DFT results

r²SCAN predicts that NaFeO₃ (space group Cmcm) (remark: the magnetic order is undecided) has a maximum on-site magnetic moment of 2.18 Bohr magnetons, a J_s of 0.00 T and an energy gain of the FM state over the most stable alternative spin configuration of -1 meV per magnetic atom. r²SCAN+U predicts that AgV₂O₅ (space group Pnma) has a V/N of 13.2 A^3/atom.